Computed values

gaseous Mo(N(CH3)2)3I by PW6B95-D3(BJ)//ωB97X-D3(BJ) => relative energy of the triplet state (singlet taken as zero) 15.7 kJ/mol
gaseous Pt(MeCp)(NH2)3 by r²SCAN-D4//ωB97X-D3(BJ) (remark: a ground state's spin is unsure) => relative energy of the triplet state (singlet taken as zero) -9.0 kJ/mol
gaseous Ru(acac)2(NH2)2(CO), acac: acetylacetonate by ωB97M-V//ωB97X-D3(BJ) (remark: a species has a lower, rearranged form) => relative energy of the triplet state (singlet taken as zero) 37.6 kJ/mol